Calculated properties

compound & symmetry & functional & result \\
\hline
Y2Zn2Se & R-3m, no. 166 & r2SCAN & principal EFG component Vzz at the Y site -0.73 ×10²¹ V/m²; electric field gradient asymmetry η at the yttrium nucleus 0.00; principal EFG component Vzz at the Zn site 0.39 ×10²¹ V/m²; electric field gradient asymmetry η at the zinc nucleus 0.00; absolute value of eQV_zz/h at the zinc nucleus 1.15 MHz; highest ν_NQR(Zn) 0.346 MHz \\
RbCdFe2Cl8 & C2/m, no. 12 & r2SCAN+U+rVV10 & principal EFG component Vzz at the Fe site -8.26 ×10²¹ V/m²; electric field gradient asymmetry η at the iron nucleus 0.01 \\
Ba6PtIn2O & Fm-3m, no. 225 & r2SCAN & principal EFG component Vzz at the O site 0.00 ×10²¹ V/m² \\
La3Rh2Pd2Ge4 & Immm, no. 71 & r2SCAN & principal EFG component Vzz at the Rh site 13.2 ×10²¹ V/m²; electric field gradient asymmetry η at the rhodium nucleus 0.23; principal EFG component Vzz at the Pd site 3.68 ×10²¹ V/m²; electric field gradient asymmetry η at the palladium nucleus 0.18; absolute value of eQV_zz/h at the palladium nucleus 58.8 MHz; highest ν_NQR(Pd) 17.5 MHz \\
La8GeTe4S3 & R-3m, no. 166 & r2SCAN+rVV10 & principal EFG component Vzz at the Ge site 0.61 ×10²¹ V/m²; electric field gradient asymmetry η at the germanium nucleus 0.00; absolute value of eQV_zz/h at the germanium nucleus 2.89 MHz; highest ν_NQR(Ge) 0.481 MHz; principal EFG component Vzz at the S site 0.49 ×10²¹ V/m²; electric field gradient asymmetry η at the sulfur nucleus 0.99 \\
lithium zinc silicate (Li2ZnSiO4) & Pmn21, no. 31 & r2SCAN & principal EFG component Vzz at the Li site -0.061 ×10²¹ V/m²; electric field gradient asymmetry η at the lithium nucleus 0.51; absolute value of eQV_zz/h at the lithium nucleus 0.059 MHz; highest ν_NQR(Li) 0.031 MHz; principal EFG component Vzz at the Zn site 2.31 ×10²¹ V/m²; electric field gradient asymmetry η at the zinc nucleus 0.99 \\
YPt3Ga6 & P21/m & r2SCAN & principal EFG component Vzz at the Y site 3.51 ×10²¹ V/m²; electric field gradient asymmetry η at the yttrium nucleus 0.32 \\
NiSe2O5 & C2/c & r2SCAN+U & principal EFG component Vzz at the Ni site -0.25 ×10²¹ V/m²; electric field gradient asymmetry η at the nickel nucleus 0.36; absolute value of eQV_zz/h at the nickel nucleus 0.975 MHz; highest ν_NQR(Ni) 0.498 MHz; principal EFG component Vzz at the Se site -37.4 ×10²¹ V/m²; electric field gradient asymmetry η at the selenium nucleus 0.48 \\
AgCuPu2O8 & P-1, no. 2 & r2SCAN+U & principal EFG component Vzz at the Ag site 4.11 ×10²¹ V/m²; electric field gradient asymmetry η at the silver nucleus 0.94; principal EFG component Vzz at the Cu site -12.2 ×10²¹ V/m²; electric field gradient asymmetry η at the copper nucleus 0.10; absolute value of eQV_zz/h at the copper nucleus 64.7 MHz; highest ν_NQR(Cu) 32.4 MHz \\
Rh2PtZn3 & P4/mmm, no. 123 & r2SCAN & principal EFG component Vzz at the Rh site 0.85 ×10²¹ V/m²; electric field gradient asymmetry η at the rhodium nucleus 0.00 \\
CdMnTeO6 & P-31c, no. 163 & r2SCAN+U & principal EFG component Vzz at the Te site 4.31 ×10²¹ V/m²; electric field gradient asymmetry η at the tellurium nucleus 0.00; principal EFG component Vzz at the O site -10.6 ×10²¹ V/m²; electric field gradient asymmetry η at the oxygen nucleus 0.65; absolute value of eQV_zz/h at the oxygen nucleus 6.55 MHz; highest ν_NQR(O) 1.84 MHz \\
Yb2WO6 & P2/c, no. 13 & r2SCAN & principal EFG component Vzz at the W site -28.6 ×10²¹ V/m²; electric field gradient asymmetry η at the tungsten nucleus 0.30 \\
Y2RhAs & Amm2, no. 38 & r2SCAN & principal EFG component Vzz at the Rh site 8.08 ×10²¹ V/m²; electric field gradient asymmetry η at the rhodium nucleus 0.20; principal EFG component Vzz at the As site -6.89 ×10²¹ V/m²; electric field gradient asymmetry η at the arsenic nucleus 0.16; absolute value of eQV_zz/h at the arsenic nucleus 51.8 MHz; highest ν_NQR(As) 26.0 MHz \\
LaYNi2P2 & P-3m1, no. 164 & r2SCAN & principal EFG component Vzz at the Ni site 6.62 ×10²¹ V/m²; electric field gradient asymmetry η at the nickel nucleus 0.00; absolute value of eQV_zz/h at the nickel nucleus 25.9 MHz; highest ν_NQR(Ni) 13.0 MHz; principal EFG component Vzz at the P site -0.93 ×10²¹ V/m²; electric field gradient asymmetry η at the phosphorus nucleus 0.00 \\
Mg3Cu8Ag & P3m1 & r2SCAN & principal EFG component Vzz at the Ag site -1.41 ×10²¹ V/m²; electric field gradient asymmetry η at the silver nucleus 0.00 \\
Ca3Mg & Pm-3m, no. 221 & r2SCAN & principal EFG component Vzz at the Ca site -0.41 ×10²¹ V/m²; electric field gradient asymmetry η at the calcium nucleus 0.00; absolute value of eQV_zz/h at the calcium nucleus 0.403 MHz; highest ν_NQR(Ca) 0.086 MHz; principal EFG component Vzz at the Mg site 0.00 ×10²¹ V/m² \\
Zr2MnB2 & P4/mbm & r2SCAN & principal EFG component Vzz at the Zr site 7.74 ×10²¹ V/m²; electric field gradient asymmetry η at the zirconium nucleus 0.58; absolute value of eQV_zz/h at the zirconium nucleus 33.0 MHz; highest ν_NQR(Zr) 9.35 MHz; principal EFG component Vzz at the Mn site 2.18 ×10²¹ V/m²; electric field gradient asymmetry η at the manganese nucleus 0.24 \\
TiPd2Cu & Pmmn, no. 59 & r2SCAN & principal EFG component Vzz at the Ti site 2.14 ×10²¹ V/m²; electric field gradient asymmetry η at the titanium nucleus 0.20; absolute value of eQV_zz/h at the titanium nucleus 12.8 MHz; highest ν_NQR(Ti) 2.73 MHz; principal EFG component Vzz at the Pd site -2.95 ×10²¹ V/m²; electric field gradient asymmetry η at the palladium nucleus 0.49 \\
monoclinic potassium ferricyanide & - & r2SCAN & principal EFG component Vzz at the Fe site 11.8 ×10²¹ V/m²; electric field gradient asymmetry η at the iron nucleus 0.28 \\
La8RuIrPt2 & P2/m, no. 10 & r2SCAN & principal EFG component Vzz at the Ru site 7.92 ×10²¹ V/m²; electric field gradient asymmetry η at the ruthenium nucleus 0.90; absolute value of eQV_zz/h at the ruthenium nucleus 88.1 MHz; highest ν_NQR(Ru) 23.7 MHz \\
MgZr2N & R3m, no. 160 & r2SCAN & principal EFG component Vzz at the Mg site -2.19 ×10²¹ V/m²; electric field gradient asymmetry η at the magnesium nucleus 0.00; absolute value of eQV_zz/h at the magnesium nucleus 10.5 MHz; highest ν_NQR(Mg) 3.15 MHz; principal EFG component Vzz at the N site -0.29 ×10²¹ V/m²; electric field gradient asymmetry η at the nitrogen nucleus 0.00 \\
Sr2Cu4Ga3Sn & P-4m2, no. 115 & r2SCAN & principal EFG component Vzz at the Sr site 1.17 ×10²¹ V/m²; electric field gradient asymmetry η at the strontium nucleus 0.52; absolute value of eQV_zz/h at the strontium nucleus 8.62 MHz; highest ν_NQR(Sr) 1.40 MHz; principal EFG component Vzz at the Sn site -14.5 ×10²¹ V/m²; electric field gradient asymmetry η at the tin nucleus 0.00 \\
Fr3AuSe2 & R-3c, no. 167 & r2SCAN+rVV10 & principal EFG component Vzz at the Fr site 13.0 ×10²¹ V/m²; electric field gradient asymmetry η at the francium nucleus 0.81; principal EFG component Vzz at the Se site 22.9 ×10²¹ V/m²; electric field gradient asymmetry η at the selenium nucleus 0.00 \\
Y7SbSe5 & Cmcm & r2SCAN+rVV10 & principal EFG component Vzz at the Sb site -11.9 ×10²¹ V/m²; electric field gradient asymmetry η at the antimony nucleus 0.96; absolute value of eQV_zz/h at the antimony nucleus 156 MHz; highest ν_NQR(Sb) 41.5 MHz \\
La2Rh3Al9 & C2/c, no. 15 & r2SCAN & principal EFG component Vzz at the La site 0.78 ×10²¹ V/m²; electric field gradient asymmetry η at the lanthanum nucleus 0.70; absolute value of eQV_zz/h at the lanthanum nucleus 3.87 MHz; highest ν_NQR(La) 0.787 MHz \\
CaMg5(CO3)(PO4)3(OH) & P-1, no. 2 & r2SCAN+rVV10 & principal EFG component Vzz at the Ca site -3.04 ×10²¹ V/m²; electric field gradient asymmetry η at the calcium nucleus 0.75; absolute value of eQV_zz/h at the calcium nucleus 3.00 MHz; highest ν_NQR(Ca) 0.604 MHz; principal EFG component Vzz at the H site 4.06 ×10²¹ V/m²; electric field gradient asymmetry η at the hydrogen nucleus 0.03 \\
BaMg30FeO32 & P4/mmm, no. 123 & r2SCAN+U & principal EFG component Vzz at the Ba site 1.36 ×10²¹ V/m²; electric field gradient asymmetry η at the barium nucleus 0.00; absolute value of eQV_zz/h at the barium nucleus 7.73 MHz; highest ν_NQR(Ba) 3.87 MHz; principal EFG component Vzz at the Fe site 4.71 ×10²¹ V/m²; electric field gradient asymmetry η at the iron nucleus 0.00 \\
CaCo3(P2O7)2 & P21/c, no. 14 & r2SCAN+U & principal EFG component Vzz at the Ca site -2.26 ×10²¹ V/m²; electric field gradient asymmetry η at the calcium nucleus 0.50; absolute value of eQV_zz/h at the calcium nucleus 2.23 MHz; highest ν_NQR(Ca) 0.465 MHz \\
Zr3Co2Ru & Cmmm, no. 65 & r2SCAN & principal EFG component Vzz at the Co site -0.26 ×10²¹ V/m²; electric field gradient asymmetry η at the cobalt nucleus 0.09; absolute value of eQV_zz/h at the cobalt nucleus 2.62 MHz; highest ν_NQR(Co) 0.560 MHz; principal EFG component Vzz at the Ru site -1.35 ×10²¹ V/m²; electric field gradient asymmetry η at the ruthenium nucleus 0.83 \\
Ni(O2)2(SO4)2 & P-1, no. 2 & r2SCAN+rVV10 & principal EFG component Vzz at the Ni site -3.89 ×10²¹ V/m²; electric field gradient asymmetry η at the nickel nucleus 0.84; absolute value of eQV_zz/h at the nickel nucleus 15.2 MHz; highest ν_NQR(Ni) 8.45 MHz; principal EFG component Vzz at the S site -4.70 ×10²¹ V/m²; electric field gradient asymmetry η at the sulfur nucleus 0.13 \\
CaMo6Se4S4 & P1, no. 1 & r2SCAN & principal EFG component Vzz at the Ca site -3.40 ×10²¹ V/m²; electric field gradient asymmetry η at the calcium nucleus 0.29; absolute value of eQV_zz/h at the calcium nucleus 3.35 MHz; highest ν_NQR(Ca) 0.712 MHz \\
SiO2 & C2/c & r2SCAN & principal EFG component Vzz at the Si site 0.57 ×10²¹ V/m²; electric field gradient asymmetry η at the silicon nucleus 0.48 \\